Simulation summary

compound & space group & system & theory & remark & result \\
\hline
gas-phase dissociative ionization e⁻ + tBuCOOH → (CH3)3CCO + OH⁺ + 2 e⁻ & - & parent molecule: pivalic acid & ωB97M-V//ωB97X-D3(BJ) & - & thermochemical threshold energy at 0 K 17.60 eV \\
amorphous InGaZnO4 & - & O atom (neighbours Ga at 1.87 Å (which has 3 O), Ga at 2.00 Å (5 O), In at 2.07 Å (4 O); 2.39 Å from the defect) at an O vacancy (charge +1; the missing O was bonded to 2 In, 1 Ga and 1 Zn; nearest metals Ga at 1.7 Å, In at 2.4 Å, Zn at 2.6 Å, In at 2.8 Å and Zn at 3.2 Å) & LAK on r²SCAN geometries & a learned potential made the glass; this form is never the stable one in HSE06 & net s spin on the atom (in its PAW sphere) 0.007 electrons; net p spin on the atom (in its PAW sphere) 0.066 electrons \\
α-Al2O3 & - & Ge–H defect pair (Ge_Al–H_i), ground-state configuration in each charge state & DFT (r2SCAN) & not checked against measurements & transition level above valence band (-1/-2) 5.29 eV; pressure coefficient of the transition level's height above the valence band (-1/-2) 39 meV/GPa; pressure coefficient of the transition level's depth below the conduction band (-1/-2) 11 meV/GPa \\
Co(OH)2 + O⁺ + 2e⁻ channel in the electron ionization of gas-phase CoO(OH)2 & - & - & CCSD(T)//ωB97X-D3(BJ) & not checked against measurements; a large triples correction & thermochemical threshold energy at 0 K 16.11 eV \\
beta-Si3N4 & P63/m, no. 176 & Si self-interstitial (Si_i), μ_tot(q = 0) = 0 μB, μ_tot(q = -1) = 1 μB & DFT (r2SCAN) & the spin is unsure; this method missed its lab check & transition level above valence band (0/-1) 3.35 eV; transition level below conduction band (0/-1) 1.64 eV \\
amorphous indium gallium oxide with an atomic In:Ga ratio of 1:2 & - & Ga atom (bonded to 5 O; 2.66 Å from the defect) at interstitial H (charge -1; as a hydroxyl; nearest metals Ga at 2.5 Å, In at 2.6 Å, Ga at 2.7 Å, In at 2.7 Å and In at 3.5 Å) & DFT (r2SCAN) & such values missed their lab check; a learned potential made the glass; metals trap two of the electrons, and in HSE06 such forms are almost never as stable as charge +1; includes a lasting rearrangement of the glass & quadrupole coupling C_Q of ⁷¹Ga 12.7 MHz; field-gradient asymmetry η 0.80 \\
Al3Li & Pm-3m & Al on Li's site paired with interstitial Li, lowest such form found & DFT (r2SCAN) & - & relaxation volume (108-site supercell) 16.4 Å³; Bader charge of the antisite Al atom 0.14 e; Bader charge of the interstitial Li atom 0.79 e \\
GaAs & F-43m, no. 216 & 1/2[1-10](111) slip, shuffle set, normal strain of −3% (negative = compressive), energies as enthalpies at that constant normal stress & DFT (r2SCAN) & not checked against measurements & unstable stacking fault energy (also relaxed sideways) 1231 mJ/m²; fraction of the slip at the energy's maximum (also relaxed sideways) 0.5 \\
NH2NH on NH-precovered Mo(110) (12.5 NH/nm²) & - & 1.12 nm² surface supercell & RPBE//rev-vdW-DF2 & the same calculation in rev-vdW-DF2 missed its lab check on clean surfaces & formation energy (against NH3(g) and H2(g)) 2.08 eV; change in adsorption energy from the clean surface (positive if weaker) 1.52 eV \\
gaseous RuH(cyclo[CHCHCHCHN]) & - & - & ωB97X-D3(BJ) & - & dipole moment 0.39 D \\
EI fragmentation BiO + e⁻ → O⁺ + Bi + 2e⁻ in the gas phase & - & - & B2GP-PLYP-D3(BJ)//ωB97X-D3(BJ) & not checked against measurements & thermochemical threshold energy at 0 K 17.42 eV \\
quartz (SiO2) & P3221, no. 154 & O–O defect pair (O_i–O_i), charge +1, C1 but nearly C2 symmetry, local vibrational mode: the only one, mainly a stretch of O-O & DFT (r2SCAN) & its lab check passed, but had no case like this & isotope shift of the harmonic wavenumber (¹⁸O in place of ¹⁶O at both of the defect's O) -97.7 cm-1 \\
the reaction AlH(N(CH3)2)* → Al(N(CH3)2)* + H* on W(110) & - & - & harmonic transition-state theory on optB88-vdW//rev-vdW-DF2 & the same calculation in rev-vdW-DF2 missed its lab check on barriers & log10 of the forward rate constant in s⁻¹ (200 °C) 12.1; log10 of the forward rate constant in s⁻¹ (300 °C) 12.3; log10 of the forward rate constant in s⁻¹ (400 °C) 12.5; log10 of the backward rate constant in s⁻¹ (300 °C, per site at unit coverages) 10.4 \\
reaction TiF4* + SiCl3* → TiF3* + SiCl3F* on Si-terminated C49-TiSi2(021) (axes a < c < b) & - & - & harmonic transition-state theory on RPBE//rev-vdW-DF2 & the surface itself rearranges; the saddle is only one stage's, and another may be higher; DFT didn't follow the whole path & log10 of the backward rate constant in s⁻¹ (300 °C, per site at unit coverages) 3.5 \\
formation of 2 phosphorus adatoms from adsorbed P2 on silicon-terminated PtSi(011) in the b < a < c cell setting & - & - & RPBE//rev-vdW-DF2 & - & activation barrier from the adsorbed reactant 0.79 eV \\
pristine platinum (111) surface & - & one impact of a neutral 4 eV Xe atom, 45° off-normal incidence, aimed along a line 1.69 Å from one top-layer Pt atom and 0.41 Å from another, substrate temperature 0 K, at the instant of maximum force on the projectile & r²SCAN+rVV10 on r²SCAN geometries & not checked against measurements; one trajectory, not a mean & potential energy (relative to the slab at rest and the projectile far away) 1.08 eV \\
Si(100)-p(2×2) with tilted dimers and no adsorbates & - & reaction SiMe3Cl → SiMe3* + Cl* (dissociative adsorption), surface cell area 1.18 nm² & RPBE//r²SCAN+rVV10 & r2SCAN+rVV10 missed its lab check on barriers & activation barrier (from the adsorbed state) 0.45 eV; transition-state energy (relative to the separated reactants) 0.48 eV; reverse barrier 1.73 eV; overall barrier (largest rise from any state to a later one) 0.48 eV \\
gaseous PtBr2(CO) & - & name: dibromo(carbonyl)platinum & ωB97X-D3(BJ) & - & Pt-Br distance (center to ligand) 2.378 Å; Pt-C distance 1.788 Å; Br-Pt-Br angle 166 degrees; Br-Pt-C angle 97 degrees \\
an isolated pair of neutral F and Xe atoms & - & lowest electronic state found, positive if the Xe end is positive & scalar-relativistic r²SCAN & - & dipole moment (0.2 Å apart) 3.70 D; dipole moment (0.25 Å apart) 2.85 D; dipole moment (0.3 Å apart) 3.90 D; dipole moment (0.35 Å apart) 2.27 D; dipole moment (0.4 Å apart) -1.16 D; dipole moment (0.45 Å apart) -0.25 D \\
one Ga atom on a free-standing trigonal-prismatic (1H) MoS2 monolayer missing two adjacent S atoms from its upper face & - & - & HSE06+rVV10 on r²SCAN+rVV10 geometries & not checked against measurements & barrier to pass through the sheet from where it lands (from above) 3.33 eV; barrier to pass through the sheet from where it lands (from below) 2.98 eV \\
RuAl (CsCl prototype), Σ3 (111)[1-10] symmetric tilt grain boundary, Mn on Ru site & - & solute coverage of one atom per 0.62 nm² & DFT-PBEsol & not checked against measurements; the fracture surfaces are metastable & Rice-Wang change in the work of separation per solute atom (negative if embrittling) (solute at its most stable site on either fracture surface) -0.95 eV \\
H-terminated Si0.5Ge0.5(100)-(2×1) with one H per dimer atom & - & etch step (*Si)2Ge(OH)2 + H2O(g) + H2O(g) → (*Si)Ge(OH)3 + *SiH + H2O(g) (H2O breaking the Ge-Si back bond, with a second H2O as the proton's relay; once the site has reacted with 1 H2O), at the Ge atom initially bonded to two O (1.79, 1.81 Å) and two Si (2.40, 2.41 Å), 2.40 Å bond cleaved, 1.22 nm² surface cell & rev-vdW-DF2//r²SCAN+rVV10 & r2SCAN+rVV10 missed its lab check on barriers; one random arrangement of the alloy & activation barrier (from the adsorbed state) 2.26 eV; transition-state energy (relative to the separated reactants) 1.20 eV; reverse barrier (from the adsorbed products) 1.51 eV \\
ZnSe & F-43m & N on Se's site at the coherent twin boundary on (111), a rotation twin, charge -1 & DFT (r2SCAN) & not checked against measurements & segregation energy (on the site nearest the fault plane, negative if bound, from the side of the polar fault on which the guest's energy is lower) 0.026 eV; segregation energy (on the lowest site near the fault, negative if bound, from the side of the polar fault on which the guest's energy is lower) 0.008 eV \\
Mo_i in amorphous Zr2Al2O7 & - & defect charge +5, energetically preferred site of each cell, arithmetic mean over cells & DFT (r2SCAN) & this method missed its lab check; a learned potential made the glass & distance from Mo to its nearest atom 1.81 Å \\